{"formula": "gaseous ZrCp(NMe2)", "case": "name: (cyclopentadienyl)(dimethylamido)zirconium", "xc": "G0W0@ωB97X-D3(BJ)//ωB97X-D3(BJ)", "remark": "not checked against measurements", "negative of the energy of occupied level 7 relative to vacuum, counted from the highest, degenerate levels grouped [eV]": 13.0, "negative of the energy of occupied level 8 relative to vacuum, counted from the highest, degenerate levels grouped [eV]": 13.1, "negative of the energy of occupied level 9 relative to vacuum, counted from the highest, degenerate levels grouped [eV]": 13.4, "negative of the energy of occupied level 10 relative to vacuum, counted from the highest, degenerate levels grouped [eV]": 13.6, "negative of the energy of occupied level 11 relative to vacuum, counted from the highest, degenerate levels grouped [eV]": 13.7, "negative of the energy of occupied level 12 relative to vacuum, counted from the highest, degenerate levels grouped [eV]": 14.9}
{"formula": "amorphous In-Ga-Zn oxide (In:Ga:Zn = 1:1:2)", "case": "In atom (bonded to 6 O at 2.13 to 2.42 Å), defect-free, quenched sample 7", "xc": "LAK on r2SCAN geometries", "remark": "such values missed their lab check, which had only other elements; a learned potential made the glass", "¹¹⁵In NQCC (C_Q) [MHz]": 148}
{"formula": "transition state 2 in the aqueous-phase scission of the Sn-O bond of Sn(OH)₂F-OSn(OH)₃, a cluster model of SnO₂, by intact-O-O H₂O₂", "case": "3 further explicit waters, etchant at 1 mol/L, a path on which the metal first binds the new group; at this point: H transfer", "xc": "B3LYP-D4/C-PCM", "Sn–O(leaving group) distance [Å]": 2.111, "imaginary frequency magnitude [cm⁻¹]": 444}
{"formula": "CH₂C(O)CHCC on Al-terminated NiAl(100)", "xc": "optB88-vdW//rev-vdW-DF2", "remark": "the same calculation in rev-vdW-DF2 missed its lab check", "E_f [CH₄(g)/H₂O(g)/H₂(g) reference] [eV]": 3.92}
{"formula": "amorphous oxide of Ga and Zn in the atomic ratio 2:1", "case": "metal atom (of those within 4 Å) whose 1s level changes most at an O vacancy (charge +2)", "xc": "HSE06 ΔSCF on r2SCAN geometries", "remark": "not checked against measurements; a learned potential made the glass; without the cell's charged background, about 0.2 eV higher per unit of positive charge; some sites include a lasting rearrangement of the glass", "Ga 2p core-level shift (CLS) averaged over 22 Ga sites and referenced to the mean Ga binding energy in the defect-free film [eV]": 0.61, "lower end of the range of Ga 2p binding-energy shifts ΔEb at 22 Ga sites (zero at the Ga mean of the film without defects) [eV]": -0.18, "Eb(Ga 2p, highest of 22 Ga sites) − Eb(Ga 2p, defect-free film mean) [eV]": 1.23, "Zn 2p core-level shift (CLS) averaged over 12 Zn sites and referenced to the mean Zn binding energy in the defect-free film [eV]": 0.51, "lower end of the range of Zn 2p binding-energy shifts ΔEb at 12 Zn sites (zero at the Zn mean of the film without defects) [eV]": -0.46, "Eb(Zn 2p, highest of 12 Zn sites) − Eb(Zn 2p, defect-free film mean) [eV]": 1.14}
{"formula": "amorphous Ga2O3", "case": "reaction Ga-O + HCl → Ga-Cl + H-O of one molecule with one Ga-O bond, at one 1.84 Å bond picked for a low transition state, with the attacked Ga bonded to 4 O, and the leaving O to 3 Ga at angles of 94° and 118° to the bond, before the molecule comes", "xc": "r2SCAN+rVV10", "remark": "a learned potential made the glass", "Bader effective charge of the Ga being attacked [e]": 1.92, "leaving O Bader charge [e]": -1.25}
{"formula": "HfO₂ + 12.5 at.% Ce (cation basis), orthorhombic Pbca, antipolar", "case": "epitaxially strained to the (001) plane of the polar phase at -2% biaxial strain, in its own lowest-energy orientation, single Hf₂₈Ce₄O₆₄ SQS", "xc": "r2SCAN+rVV10", "remark": "not checked against measurements", "calculated band gap Eg (counting any defect levels) [eV]": 2.4}
{"formula": "amorphous In-Ga-Zn oxide (In:Ga:Zn = 10:1:1)", "case": "In atom (bonded to 5 O; 3.54 Å from the defect) (the higher in coupling of 2 such) at an O vacancy (charge 0; the missing O was bonded to 3 In and 1 Ga; nearest metals Ga at 1.7 Å, In at 1.9 Å, In at 2.4 Å, In at 2.9 Å and In at 3.5 Å)", "xc": "HSE06 on r2SCAN geometries", "remark": "such values missed their lab check, which had only other elements; a learned potential made the glass", "¹¹⁵In NQCC (C_Q) [MHz]": -162}
{"formula": "zinc-blende ZnS", "sg": "No. 216", "case": "antimony-for-zinc substitution (Sb(Zn))", "xc": "HSE06", "E_ZPL (hole capture, initial charge 0) [eV]": 2.24, "reorganisation energy λ for hole capture by a centre of charge 0 [eV]": 0.65, "mean phonon energy of the q → q + 1 hole-capture transition with q = 0 [meV]": 24, "Huang–Rhys factor (lower bound) for hole capture in the 0 charge state": 26.8, "classical NMP hole-capture barrier (initial charge state 0) [eV]": 0.98, "photoluminescence peak energy for radiative recombination of a valence-band hole with the defect in charge state 0 [eV]": 1.59}
{"formula": "gaseous NbPhF4", "case": "name: tetrafluoro(phenyl)niobium", "xc": "G0W0@ωB97X-D3(BJ)//ωB97X-D3(BJ)", "remark": "not checked against measurements", "negative of the energy of occupied level 13 relative to vacuum, counted from the highest, degenerate levels grouped [eV]": 15.5, "negative of the energy of occupied level 14 relative to vacuum, counted from the highest, degenerate levels grouped [eV]": 16.0, "negative of the energy of occupied level 15 relative to vacuum, counted from the highest, degenerate levels grouped [eV]": 16.3, "negative of the energy of occupied level 16 relative to vacuum, counted from the highest, degenerate levels grouped [eV]": 16.5, "negative of the energy of occupied level 17 relative to vacuum, counted from the highest, degenerate levels grouped [eV]": 16.8, "negative of the energy of occupied level 18 relative to vacuum, counted from the highest, degenerate levels grouped [eV]": 17.4}
{"formula": "4H-SiC", "case": "defect pair of a phosphorus-for-carbon substitution and a magnesium-for-silicon substitution (P(C)–Mg(Si)), 4H polytype, charge +1, spin 1, on the quasi-cubic site of C and the quasi-cubic site of Si, about Cs symmetry, nucleus: P with 3 Si at 2.14 to 2.16 Å and 1 Mg at 2.36 Å, part of the defect, 3.19 Å from the atom with the most spin", "xc": "DD-PBE0 on HSE06 geometries", "spin density integrated over the atom's Voronoi cell [electrons]": 0.134}
{"formula": "SiO₂ (amorphous, free surface OH: 1.4 nm⁻²)", "case": "etch step (*O)2SiF2 + HF(g) + HF(g) → (*O)SiF3 + *OH + HF(g) (HF breaking the Si-O back bond, with a second HF as the proton's relay; once the site has reacted with 1 HF), central Si with r(Si–F) = 1.58, 1.58 Å and r(Si–O) = 1.59, 1.61 Å before reaction, scissile bond 1.59 Å, A_cell = 1.45 nm²", "xc": "HSE06-D3(BJ)//r2SCAN+rVV10", "remark": "not checked against measurements; one patch of a glass that a learned potential made; one site of one small amorphous model; the surface is metastable, as it has a lower form", "total adsorption energy of the two co-adsorbed reactants (negative for exothermic adsorption) [eV]": -0.92}
{"formula": "formation of Ga(CH₃CH)(C₂H₅)₂ and HCl from Ga(C₂H₅)₃ and a free Cl atom via gas-phase abstraction", "xc": "ωB97M-V//ωB97X-D3(BJ)", "molar reaction enthalpy ΔrH at T = 298 K [kJ/mol]": -40.1, "reaction free energy ΔG at 100 °C and 1 bar [kJ/mol]": -52.4, "reaction free energy ΔG at 200 °C and 1 bar [kJ/mol]": -55.9, "reaction free energy ΔG at 300 °C and 1 bar [kJ/mol]": -59.4, "reaction free energy ΔG at 400 °C and 1 bar [kJ/mol]": -63.0}
{"formula": "hydroxylated (1̄11) face of monoclinic-phase HfO₂ bearing 2.3 terminal and 2.3 bridging OH groups per square nanometer", "case": "surface Hf atom (bonded to 6 O, and to I of the adsorbate; 1.6 Å below the adsorbate-free surface's top heavy atom; one of 3 alike) beside intact adsorbed TiI4, θ = 0.76 nm⁻²", "xc": "r2SCAN on r2SCAN+rVV10 geometries", "remark": "a bond of the surface opens", "Hf Bader charge (ground state) [e]": 2.64, "Hf Bader charge (core-hole state, incl. hole charge) [e]": 2.74, "spread of initial-state Hf 4f7/2 binding-energy shifts over like sites (maximum minus minimum) [eV]": 0.30}
{"formula": "wurtzite GaN", "sg": "No. 186", "case": "defect pair of a zinc-for-gallium substitution and a lithium-for-gallium substitution (Zn(Ga)–Li(Ga)), total spin moment of 1 μB in the 0 charge state and 2 μB in the -1 charge state, with a metastable structure in the -1 charge state", "xc": "HSE06", "(0/1−) thermodynamic transition level above the valence band edge [eV]": 2.83, "(0/1−) thermodynamic transition level below the conduction band edge [eV]": 0.39}
{"formula": "(2×1)-reconstructed Si₀.₅Ge₀.₅(100) surface with each dimer atom terminated by one hydrogen atom", "case": "etch step (*Ge)2(*SiH)Ge• + CCl4(g) → (*Ge)2(*SiH)GeCl + CCl3(g) (the dangling bond taking Cl from CCl4), 1.22 nm² slab model", "xc": "r2SCAN+rVV10", "remark": "its k-points omit Γ, so the gap may be too wide; one random arrangement of the alloy", "highest occupied level of the slab relative to the vacuum level before reaction [eV]": -4.99, "slab LUMO energy vs. vacuum before the reaction step [eV]": -4.10, "E_HOMO of the reacted slab (E_vac = 0, any gas product removed) [eV]": -5.39}
{"formula": "(111) face of bare aluminum", "case": "ordered monolayer of the amine C4H11N (R-NH2 → RNH2*, R = butyl), surface density 4.84 molecules per nm², 1 in each cell", "xc": "rev-vdW-DF2", "number of gauche defects in the tails [per cell]": 0, "mean number of adsorbate–substrate bonds [per molecule]": 1, "N_ads–Al_surf bond distance [Å]": 2.14}
{"formula": "β-Ga2O3 (C2/m) with I on 5.56% of the O sites (3.2×10²¹ cm⁻³)", "case": "periodic array of neutral dopants, site beside 3 Ga (1 of them tetrahedral), at the undoped r2SCAN lattice, no spin-orbit coupling", "xc": "TASK on r2SCAN geometries", "remark": "not checked against measurements", "fraction of spectral weight remaining in the unfolded band at the Fermi surface (FS) [%]": 60, "fraction of the band's weight on iodine at the Fermi surface [%]": 1.9, "projected weight of the undoped band on the atom to be replaced, at the Fermi surface [%]": 3.0}
{"formula": "rutile GeO₂ (P42/mnm) doped with Ti on 2.08% of the Ge sites (7.5×10²⁰ cm⁻³)", "case": "periodically repeated neutral dopants, lattice constants fixed at the undoped r2SCAN values, no SOC", "xc": "TASK on r2SCAN geometries", "remark": "not checked against measurements", "electron–dopant scattering potential (rms matrix element × cell volume) for states 0.62 Å⁻¹ apart and 1.07 eV from the band edge [eV Å³]": 50}
{"formula": "amorphous 1:3:6 indium-gallium-zinc oxide", "case": "O atom (bonded to 4 Zn; 3.46 Å from the defect) at interstitial H (charge -1; as a hydroxyl; nearest metals Zn at 2.6 Å, Zn at 2.6 Å, Zn at 2.6 Å, Ga at 2.7 Å and Zn at 2.7 Å)", "xc": "r2SCAN", "remark": "such values missed their lab check; a learned potential made the glass; metals trap two of the electrons, and in HSE06 such forms are almost never as stable as charge +1; includes a lasting rearrangement of the glass; the sign means little, as η is near 1", "¹⁷O QCC (C_Q) [MHz]": -2.20, "EFG asymmetry parameter η": 0.98}
{"formula": "amorphous oxide of In and Zn in the atomic ratio 1:5", "case": "O atom (bonded to 4 Zn; 3.26 Å from the defect) at an O vacancy (charge 0; the missing O was bonded to 2 In and 2 Zn; nearest metals In at 1.2 Å, Zn at 2.0 Å, In at 2.5 Å, Zn at 2.7 Å and Zn at 3.6 Å)", "xc": "r2SCAN", "remark": "such values missed their lab check; a learned potential made the glass", "¹⁷O QCC (C_Q) [MHz]": 1.74, "EFG asymmetry parameter η": 0.43}
{"formula": "amorphous 3:2:1 indium-gallium-zinc oxide", "case": "O atom (bonded to 2 In, 1 Ga and 1 Zn; 3.15 Å from the defect) at an O vacancy holding one H (charge -1; as H on metal; the missing O was bonded to 1 In, 2 Ga and 1 Zn; nearest metals Ga at 1.8 Å, In at 1.9 Å, Ga at 2.3 Å, Zn at 2.3 Å and Ga at 3.5 Å)", "xc": "HSE06 on r2SCAN geometries", "remark": "such values missed their lab check; a learned potential made the glass; metals trap two of the electrons, and in HSE06 such forms are almost never as stable as charge +1", "¹⁷O QCC (C_Q) [MHz]": 2.63}
{"formula": "gaseous MoMe6", "case": "name: hexamethylmolybdenum", "xc": "ωB97M-V//ωB97X-D3(BJ)", "remark": "not checked against measurements; unsure, as CCSD(T) disagrees", "adiabatic ionisation energy (cation relaxes to weakly associated fragments) [eV]": 5.35}
{"formula": "amorphous In-Ga oxide (In:Ga = 1:5)", "case": "O atom (bonded to 3 Ga; 3.91 Å from the defect) at interstitial H (charge -1; as H on metal; nearest metals Ga at 1.5 Å, In at 2.5 Å, Ga at 2.8 Å, Ga at 2.9 Å and Ga at 3.2 Å)", "xc": "r2SCAN", "remark": "such values missed their lab check; a learned potential made the glass; usually not the lowest form at this charge", "¹⁷O QCC (C_Q) [MHz]": 6.51, "EFG asymmetry parameter η": 0.54}
{"formula": "polar orthorhombic (Pca21) Hf0.5Zr0.5O2", "case": "(101) film at -1% biaxial strain, one quasi-random Hf16Zr16O64 cell, uniform polarization reversal with oxygen crossing the cation planes, through Pbcm", "xc": "PBEsol", "remark": "the same calculation in r2SCAN+rVV10 missed its lab check; real films switch at far lower fields", "intrinsic Ec from the steepest slope of the path (forward) [MV/cm]": 15.5, "backward-switching intrinsic Ec, from the steepest gradient of the energy–polarization path [MV/cm]": 15.6}
{"formula": "subsurface interstitial H under the Rh(100) surface", "case": "the most weakly bound atom of an adsorbed layer of 10.4 H atoms/nm² (6 per cell), with the others left on the surface, most stable site 2.15 to 4.3 Å deep", "xc": "rev-vdW-DF2", "max. host atom displacement (combined effect of all H in the cell) [Å]": 0.07, "E_strain of the host lattice (whole cell, due to all H atoms) [eV]": 0.14}
{"formula": "a Ga vacancy near the interface of pseudomorphic Al0.5Ga0.5N on GaN(0001)", "case": "1.0 Å into the GaN from interface 1, the Ga face, (0001), of GaN against Al0.5Ga0.5N, at a site bonded to 4 N", "xc": "HSE06", "remark": "one site in one model; a metastable level; a broken-symmetry spin state; this method missed its lab check", "Fermi level position above the GaN VBM where the stable charge state changes between +1 and 0 [eV]": 0.66, "trap level (+1/0) below EC of GaN [eV]": 2.55, "Fermi level position above the Al₀.₅Ga₀.₅N VBM where the stable charge state changes between +1 and 0 [eV]": 1.03, "trap level (+1/0) below EC of Al₀.₅Ga₀.₅N [eV]": 3.12}
{"formula": "Si monovacancy near the interface between Si₃N₄ and Si(001)", "case": "Si side of interface 1, 9.3 Å in, site bound to 4 Si", "xc": "HSE06", "remark": "one site in one model; a nearby site is lower; a lower state of another sort isn't counted; the defect moves or rebonds away from this site; the carrier is trapped on other atoms nearby; this method missed its lab check", "U_eff = E(q+1) + E(q−1) − 2E(q) at q = -1 [eV]": 0.42}
{"formula": "h-BN", "sg": "No. 194", "case": "defect pair of a nitrogen-on-boron antisite defect and a boron-on-nitrogen antisite defect (N(B)–B(N)), at the measured lattice, charge +1, spin 1/2, about Cs symmetry, nucleus: N with 3 B at 1.44 to 1.50 Å, 2.65 Å from the atom with the most spin", "xc": "HSE06", "¹⁴N isotropic hyperfine coupling constant [MHz]": 2.19, "¹⁴N anisotropic hyperfine constant b (A∥ = a + 2b) [MHz]": 2.55, "quadrupolar coupling constant CQ for nitrogen-14 [MHz]": 0.25, "EFG asymmetry parameter η": 0.82, "spin density integrated over the atom's Voronoi cell [electrons]": 0.048, "s-orbital spin population in the atom's PAW sphere [electrons]": 0.001}
{"formula": "breaking of the Si-N bond in a cluster model of SiCN, SiF₃-N(CH₃)₂, on reaction with H₃PO₄ in the aqueous phase", "case": "3 additional explicit water molecules, 1 M etchant, associative mechanism", "xc": "ωB97M-V/C-PCM//B3LYP-D4", "remark": "this method missed its lab check", "G_rel of the reactant complex (RC) at 25 °C, with the infinitely separated reactants set to zero [kJ/mol]": 30.2, "free energy of TS1 with respect to the isolated reactants at 25 °C (Si–O formation with 4 H transfers) [kJ/mol]": 36.1, "relative Gibbs energy of intermediate 1 (adduct, 25 °C, separated reactants = 0) [kJ/mol]": -50.5, "Gibbs free energy of TS2 (Si–O bond formation) relative to the separated reactants at 25 °C [kJ/mol]": -21.4, "ΔG of the second intermediate vs. separated reactants (adduct, 25 °C) [kJ/mol]": -62.8, "ΔG(INT3, adduct) vs. separated reactants at 25 °C [kJ/mol]": -63.5}
{"formula": "polar orthorhombic (Pca21) HfO₂ with Y on 3.12% of the cation sites and P on 3.12% of the cation sites", "case": "0 GPa, Hf₃₀YPO₆₄ quasirandom supercell, single configuration, single domain, 1-axis on the long axis, 3-axis on the polarization vector as defined from cubic fluorite", "xc": "PBEsol", "remark": "not checked against measurements", "d33 [pm/V]": -1.3, "d31 [pm/V]": -3.5, "d32 [pm/V]": -2.1, "d15 [pm/V]": -2.4, "d24 [pm/V]": 8.2, "substrate-clamped piezoelectric response d33,f along c [pm/V]": -3.22}
{"formula": "clean Ge(100)-p(2×2) surface with asymmetric dimers", "case": "surface Ge atom (bonded to 3 Ge, and to Hf of the adsorbate; 0.2 Å below the adsorbate-free surface's top heavy atom; one of 2 alike) beside intact adsorbed Hf(NMe2)4, θ = 0.78 nm⁻²", "xc": "r2SCAN ΔSCF on r2SCAN+rVV10 geometries", "remark": "its lab check passed, but had no case like this; a 3p hole stands in for the 3d one", "binding energy Eb of the germanium 3d5/2 level with respect to the vacuum level of the surface without adsorbates (calibrated to one measured line) [eV]": 33.22, "Ge 3d5/2 chemical shift referenced to the substrate's own Ge 3d5/2 line [eV]": -0.58, "initial-state Ge 3d5/2 chemical shift referenced to the substrate signal [eV]": -0.59, "core-hole screening contribution to the Ge 3d5/2 BE shift relative to the substrate signal [eV]": 0.01}